Calculated properties

At the DFT-PBEsol level, the band of the symmetric Si-H stretch of SiH3 bonded to Ge (one mode per cell) at the reacting site after the step SiH3CH3(g) → SiH3* + CH3* (at the two atoms of one dimer (bare Ge and bare Ge)) on otherwise H-covered Si(001)-2×1 (2.4 nm² cell) (remark: not checked against measurements; the product may have lower forms; rough, from few k-points) shows an in-plane IR intensity per cell (x + y) of 22 km/mol.
At the B2GP-PLYP-D3(BJ)//ωB97X-D3(BJ) level, the gas-phase dissociation InMe2(SiMe3) → InMe2 + SiMe3 (remark: not checked against measurements) shows a 0 K bond dissociation energy of 2.66 eV.
At the DFT-r2SCAN level, an Al vacancy in CuAl2 (I4/mcm, no. 140) (remark: this method missed its lab check on diffusion in compounds) shows a defect formation energy (effective), E_f^eff, for the on-stoichiometry crystal at 300 °C of 1.22 eV.
At the r2SCAN-D4//ωB97X-D3(BJ) level, gaseous Ir(NMe2)⁻ (doublet, anion of: (dimethylamido)iridium) shows a quartet-state electronic energy with respect to the doublet state of 0.21 eV.
At the PBE0-D3(BJ)//ωB97X-D3(BJ) level, the gas-phase dissociative electron attachment e⁻ + SnMe3(OAc) → SnMe2(OAc) + CH3⁻ (remark: not checked against measurements) shows a thermodynamic energy threshold E_thr at 0 K of 2.95 eV.
According to r2SCAN+rVV10//rev-vdW-DF2, Ir(CH2CHCH2)(CO)3* dissociation into Ir(CO)3* and CH2CHCH2* on Ir(111) (remark: the same calculation in rev-vdW-DF2 missed its lab check; it probably has a faster way to split) has a transition-state energy relative to the gas-phase reactant of -4.01 eV.
At the BEEF-vdW on rescaled rev-vdW-DF2 geometries level, subsurface interstitial N under the Si-terminated MnP-type RhSi(011) surface (axes b < a < c, 1.3 N atoms/nm², most stable site up to 2.15 Å deep) (remark: the same calculation in rev-vdW-DF2 missed its lab check on pure metals) shows a nitrogen absorption energy (gas reference: NH3 minus 3/2 H2, negative for exothermic uptake) of 2.65 eV and an energy referenced to nitrogen adsorbed on the surface of 1.04 eV.
According to r2SCAN-D4/SMD//B3LYP-D4, Si-N bond breaking by acid hydrolysis (H3O⁺ in water, Si3N4 cluster model Si(NH2)(OH)2-NH2) (3 further explicit waters, etchant at 1 mol/L, associative path) (remark: this method missed its lab check; ωB97M-V's Si-N barriers are far below those from measured etch rates) has a free energy of activation ΔG_act (25 °C, max. rise from reactants or any prior minimum) of 31.7 kJ mol⁻¹ and a log10 of the Eyring rate constant per bond (s⁻¹) at 25 °C and 1 M etchant of 7.2.
According to harmonic transition-state theory on optB88-vdW//rev-vdW-DF2, the surface reaction MoO2(CH3)I(ads) + H(ads) → MoO2I(ads) + CH4(ads) on Mo(110) (remark: the same calculation in rev-vdW-DF2 missed its lab check on barriers; a bond is so stretched that an adsorbate may be little more than its pieces; the saddle is only one stage's, and another may be higher; DFT didn't follow the whole path) has a base-10 logarithm of the per-site reverse rate constant in s⁻¹ at 300 °C and unit coverages of 6.0.
According to RPBE//rev-vdW-DF2, CH2CHC adsorbed on Si-terminated PtSi(011) (axes b < a < c) (remark: the same calculation in rev-vdW-DF2 missed its lab check) has a formation energy referenced to gas-phase CH4 and H2 of 4.50 eV.
According to r2SCAN-D4//ωB97X-D3(BJ), the metathesis reaction Al(CH3)2Cl + Si2H6 → AlH(CH3)Cl + CH3SiH2SiH3 in the gas phase (remark: not checked against measurements) has a H(products) − H(reactants) at 298 K of 10.7 kJ mol⁻¹.
According to CCSD(T)//ωB97X-D3(BJ), the electron-attachment-induced cleavage of vapor-phase POBr2 into neutral POBr and the atomic bromine anion (remark: not checked against measurements) has a thermodynamic energy threshold E_thr at 0 K of -2.29 eV.
At the RPA@PBEsol//r2SCAN+rVV10 level, the reaction O(surface) + 2 HF(g) → 2 F(surface) + H2O(g) on initially bare α-MoO3(010), after replacing 3.1 O per nm² by 2 F each (1.29 nm² cell) (remark: not checked against measurements; a rebuilt layer, which a real surface needn't reach; the slab may be too thin) shows an avg. reaction energy, zero to current coverage of 0.02 eV.
At the transition-state theory on r2SCAN+rVV10 level, the reaction O-H* + HfCp2Cl2 → O-Hf(C5H5)Cl2* + CpH (HfCp2Cl2 = dichlorobis(cyclopentadienyl)hafnium) at a full inhibitor layer of acetic acid (bound by AcOH + OH* → C2H3O2* + H2O; 6.7 per nm²), less one molecule per cell, on a-HfO2 (6.7 OH/nm²) (1.19 nm² cell, gas at 10 Pa) (remark: not checked against measurements; a surface atom is drawn up, over an unknown barrier; from a constrained structure, not a true saddle; one patch of a glass that a learned potential made; the true top may be higher; with estimated vibrations) shows an activation energy of the reaction from the adsorbed state, from the local Arrhenius slope at 250 °C of 1.50 eV, a log10(A / s⁻¹) for the reaction from the adsorbed state at 250 °C of 11.6, a log10 of the first-order rate constant for reaction of the adsorbed species, in s⁻¹, at 250 °C of -2.8, a log10(k_rev/s⁻¹) at 250 °C of -2.9 and a log10 of the reactive uptake coefficient at 250 °C of -14.2.
At the ωB97M(2)//PBE0-D3(BJ) level, the gas-phase reaction OCHCHCO → OCCHCO + H (remark: not checked against measurements) shows a 298 K enthalpy of reaction of 374.5 kJ mol⁻¹.
At the B2GP-PLYP-D3(BJ)//ωB97X-D3(BJ) level, the gas-phase dissociative electron attachment e⁻ + AlEt2Cl → AlEtCl + C2H5⁻ (remark: not checked against measurements) shows a thermodynamic energy threshold E_thr at 0 K of 3.53 eV.